| formula | symmetry | functional | remark | formation energy [eV/atom] |
|---|---|---|---|---|
| Ta2VN3 | P6_3/mmc, no. 194 | BEEF-vdW | - | -0.86 |
| ZrSnS4 | P2/m, no. 10 | DFT-r2SCAN | doubtful: it includes the strain energy of another functional's geometry | -1.09 |